{"compound": "HfO2/SiO2 on Si(001)", "system": "O atom (bonded to 2 Si at 1.60 to 1.73 Å with an angle of 159°; 3.3 Å from the defect's centre; at the Si/SiO2 interface at the channel's upper face) at interstitial H (charge -1; 0.4 Å into the Si from the Si/SiO2 interface at the channel's upper face) in a stack", "method": "r2SCAN ΔSCF on HSE06 geometries", "remark": "atoms' shifts narrowly missed their lab check; one small model of the interface", "O 1s core-level shift (CLS) referenced to the same atom in the defect-free cell [eV]": -1.30}
{"compound": "amorphous InGaZnO₄", "system": "O atom (of a hydroxyl; neighbours Zn at 2.02 Å (which has 3 O), Zn at 2.14 Å (5 O), In at 2.37 Å (6 O); H at 0.966 Å; 0.97 Å from the defect) at interstitial H (charge -1; as a hydroxyl; nearest metals Zn at 2.5 Å, Ga at 2.7 Å, Zn at 2.7 Å, In at 2.8 Å and Zn at 2.8 Å)", "method": "r2SCAN ΔSCF", "remark": "a learned potential made the glass; metals trap two of the electrons, and in HSE06 such forms are almost never as stable as charge +1; includes a lasting rearrangement of the glass; without the cell's charged background, about 0.2 eV higher per unit of positive charge", "O 1s core-level binding energy shift relative to the O average in the defect-free film [eV]": 1.02}
{"compound": "a-SiO₂/β-Ga₂O₃(2̄01)", "system": "O atom (bonded to 3 Ga at 1.83 to 1.92 Å; 5.8 Å into the β-Ga2O3 from the interface) in a stack", "method": "r2SCAN ΔSCF on HSE06 geometries", "remark": "atoms' shifts narrowly missed their lab check; one small model of the interface", "O 1s CLS vs. the average BE in the β-Ga₂O₃ interior [eV]": 0.13}
{"compound": "amorphous In₂O₃", "system": "O atom (of a hydroxyl; neighbours In at 2.15 Å (which has 5 O), In at 2.22 Å (5 O), In at 2.44 Å (6 O); H at 0.967 Å; 0.97 Å from the defect) at interstitial H (charge -1; as a hydroxyl; nearest metals In at 2.5 Å, In at 2.5 Å, In at 2.6 Å, In at 2.8 Å and In at 2.8 Å)", "method": "LAK ΔSCF on r2SCAN geometries", "remark": "a learned potential made the glass; it may ionize in a larger cell; metals trap two of the electrons, and in HSE06 such forms are almost never as stable as charge +1; includes a lasting rearrangement of the glass; without the cell's charged background, about 0.2 eV higher per unit of positive charge", "O 1s core-level binding energy shift relative to the O average in the defect-free film [eV]": 1.43}
{"compound": "amorphous ZrO2 on amorphous Al2O3", "system": "O atom (bonded to 3 Zr at 2.09 to 2.20 Å; 3.2 Å from the defect's centre; 2.5 Å into the amorphous ZrO2 from the interface) at an O vacancy (charge +2; 0.3 Å into the amorphous Al2O3 from the interface) in a stack", "method": "r2SCAN ΔSCF on HSE06 geometries", "remark": "atoms' shifts narrowly missed their lab check; one small model of the interface; includes a wider rearrangement of the stack; atoms move off their sites; the defect has rebonded away from its first site; not converged with the cell's size", "O 1s core-level shift (CLS) referenced to the same atom in the defect-free cell [eV]": 0.90}
{"compound": "HfO₂ (monoclinic, (001) orientation) on SiO₂ (amorphous)", "system": "O atom (bonded to 1 Si at 1.63 Å and 2 Hf at 2.02 to 2.35 Å; 3.3 Å from the defect's centre; at the interface) at an O vacancy (charge -1; spin moment 1 μB; 0.2 Å into the monoclinic HfO2 from the interface) in a stack", "method": "PBEsol ΔSCF on HSE06 geometries", "remark": "atoms' shifts narrowly missed their lab check; one small model of the interface; the mean of any spin-split line", "O 1s core-level shift (CLS) referenced to the same atom in the defect-free cell [eV]": -0.30}
{"compound": "Hf0.5Zr0.5O2/SiO2 on Si(001)", "system": "O atom (bonded to 2 Si at 1.65 to 1.66 Å with an angle of 139°; 2.6 Å from the defect's centre; 2.9 Å into the amorphous SiO2 from the Si/SiO2 interface at the channel's upper face) at an O vacancy (charge 0; 2.2 Å into the amorphous SiO2 from the Si/SiO2 interface at the channel's upper face) in a stack", "method": "HSE06 ΔSCF", "remark": "atoms' shifts narrowly missed their lab check; one small model of the interface", "O 1s core-level shift (CLS) referenced to the same atom in the defect-free cell [eV]": -0.38}
{"compound": "silanol-terminated SiO₂ (α-cristobalite, (101) face) with 4.9 single ≡Si–OH sites per nm²", "system": "O atom (in a molecule with no bond to the surface; bonded to C; accepting 2 H bonds from O) of intact adsorbed CF3COOH, coverage 0.61 × 10¹⁴ cm⁻²", "method": "PBEsol ΔSCF on r2SCAN+rVV10 geometries", "remark": "not checked against measurements", "O 1s binding energy shift relative to O bonded to C in gas-phase CF₃COOH [eV]": -0.59}